First-principles data

formula & symmetry & system & method & vacuum work function [eV] \\
\hline
Y3Pd2Si3 & Cmcm & (130) facet & DFT-r2SCAN & 3.6 \\
ScCo2Sn2 & Pmmn & (011) facet & DFT-r2SCAN & 3.5 \\
MnCoGe4 & I4/m & (102) facet & DFT-r2SCAN & 4.4 \\
MoRu3 & P63/mmc & (0001) facet & DFT-r2SCAN & 4.6 \\
ScCrC2 & Pmmn & (021) surface & DFT-r2SCAN & 3.4 \\
VFe6Ge & P4/mmm & (001) surface & DFT-r2SCAN & 4.2 \\
Y2Ni2Ga & Immm & (001) facet, without spin polarization & DFT-r2SCAN & 2.4 \\
Tm2CdPb3 & Cmmm & (131) facet & DFT-r2SCAN & 3.8 \\